Simulation summary

| compound | system | method | result |
|---|---|---|---|
| second transition state in the aqueous cleavage of the Si-N bond of Si(NH2)2(OH)-N(SiH3)2 (a silicon nitride cluster model) by HF with H3PO4 | 3 further explicit waters, etchant at 1 mol/L, its parts already together, associative path; at this point: 2 H transfers | ωB97M-V/SMD//B3LYP-D4 | Wiberg bond index of the Si–N bond to the leaving group 0.73; partial charge on the central Si from IAO population analysis 1.77 e; partial charge on the leaving nitrogen from intrinsic atomic orbital analysis -1.33 e |
| the first transition state in the aqueous cleavage of the Si-N bond of Si(NH2)2(OH)-NH2 (a cluster model of silicon nitride) by HF with H3PO4 | 3 further explicit waters, etchant at 1 mol/L, its parts already together, associative path; at this point: Si-F forms and H transfer | ωB97M-V/SMD//B3LYP-D4 | Wiberg bond index of the Si–N bond to the leaving group 0.85; partial charge on the central Si from IAO population analysis 1.81 e; partial charge on the leaving nitrogen from intrinsic atomic orbital analysis -1.05 e; Wiberg bond index of the forming Si–F bond 0.13 |